Within r2SCAN ΔSCF on r2SCAN+rVV10 geometries, a surface Zn atom (bonded to 3 O, and to N of the adsorbate; 1.2 Å below the adsorbate-free surface's top heavy atom; one of 2 alike) beside the adsorbed product of the step O-H* + Hf(NMe2)4 → O-Hf(NMe2)3* + HNMe2 on hydroxylated wurtzite ZnO(0001) with a bridging OH density of 5.6 × 10¹⁴ cm⁻² (coverage 0.92 × 10¹⁴ cm⁻²) (remark: its lab check passed, but had no case like this; the slab has an unscreened polarization field; the product may have lower forms) is found to have a relaxation contribution to the Zn 2p3/2 chemical shift with respect to the substrate peak of -0.09 eV.